Calculated properties

DFT-r2SCAN predicts that a statistically disordered mixed crystal of Nb₀.₅Ta₁.₅O₅ in #15 has a formation energy of -3.04 eV/atom.
DFT-HSE06 predicts that the F_O–As_Ge center in rutile GeO₂ has a binding energy (positive if they attract) (Fermi level at the valence band's top) of -0.55 eV, a binding energy (positive if they attract) (Fermi level at mid-gap) of -0.55 eV, a binding energy (positive if they attract) (Fermi level at the conduction band's bottom) of 1.25 eV and a binding energy (positive if they attract) (between neutral defects) of 1.51 eV.